Simulation summary

Compound, Symmetry, Case, Theory, Remark, "Franck–Condon shift dFC in charge state 0, from the geometry of charge state -1 [eV]", "Huang–Rhys factor in charge state 0, starting from the geometry of charge state -1", "Effective phonon energy at charge 0, 0/-1 configuration coordinate [meV]", "Franck–Condon shift dFC in charge state -1, from the geometry of charge state 0 [eV]", "Huang–Rhys factor in charge state -1, starting from the geometry of charge state 0", "Effective phonon energy at charge -1, 0/-1 configuration coordinate [meV]"
monoclinic HfO2, P21/c, "niobium substitutional on hafnium next to a silicon substitutional on hafnium, total magnetic moment 1 μB for q = 0 and 2 μB for q = -1, metastable configuration at q = 0", DD-r2SCAN, such values missed their lab check, 0.94, 16, 51, 0.93, 17, 49